Computed values

amorphous InGaZnO4 of low density (5.24 g/cm³), O atom (neighbours Ga at 1.82 Å (which has 3 O), Zn at 1.89 Å (4 O), Zn at 1.94 Å (4 O); 2.87 Å from the defect) at interstitial H (charge -1; as H on metal; nearest metals Ga at 1.6 Å, Zn at 3.1 Å, Zn at 3.2 Å, Ga at 3.2 Å and Zn at 3.3 Å) | LAK ΔSCF on r²SCAN geometries (remark: not checked against measurements; a learned potential made the glass; usually not the lowest form at this charge; without the cell's charged background, about 0.2 eV higher per unit of positive charge) | EB(O 1s) − ⟨EB(O 1s, defect-free film)⟩ -0.64 eV